| compound | system | functional | remark | result |
|---|---|---|---|---|
| vacant O site near the boundary between non-crystalline Al2O3 and non-crystalline InGa3Zn2O8 | z = 3.1 Å into a-Al2O3 (z = 0 at interface 2), bonding neighbors: 3 Al | DFT-HSE06 | one site in one model; one charge is only metastable; a lower structure may be missing; this method missed its lab check; includes rebonding | vertical level above valence band of amorphous InGa3Zn2O8 (charge +1 to +2) 1.15 eV; relaxation energy after the vertical transition (charge +1 to +2) 3.32 eV; mass-weighted displacement ΔQ between the charge states (+2/+1) 14.1 amu^½ Å |
| hydrogen interstitial close to the amorphous HfO2/amorphous InGa3Zn2O8 interface | amorphous HfO2 layer, 3.4 Å away from interface 2, bonded to 1 oxygen when the charge is +1 and to 2 hafnium when it is -1 | DFT-HSE06 | one site in one model; one charge is only metastable; this method missed its lab check; includes rebonding | vertical level above valence band of amorphous InGa3Zn2O8 (charge 0 to +1) 0.80 eV; relaxation energy after the vertical transition (charge 0 to +1) 4.47 eV; mass-weighted displacement ΔQ between the charge states (+1/0) 4.8 amu^½ Å |